Simulation summary

| compound | system | method | mean C–W bond distance between adsorbate and surface [angstrom] | mean N–W bond distance between adsorbate and surface [angstrom] | mean Bader charge of the largest adsorbed fragment of a molecule [e] | dipole moment change per cell with respect to the uninhibited surface (positive end outward = positive) [e Å] |
|---|---|---|---|---|---|---|
| bare tungsten(110) | full inhibitor layer of butyl(dimethylamino)dimethylsilane (bound by SiMe2(nBu)(NMe2) → SiC8H20N* + ½ H2), 1.48 nm² cell, 2.0 molecules per nm² | r2SCAN+rVV10 | 2.35 | 2.41 | -0.67 | 1.73 |